Simulation summary

formula	system	functional	remark	emission width at 0 K (electron capture at charge -1) [eV]
4H-SiC	H_i-H_i complex, net spin 1 μB at charge -1 and 0 μB at charge -2	hybrid DFT (HSE06)	one charge is never the lowest (negative U); the pair isn't bound at some charges; such values missed their lab check	0.56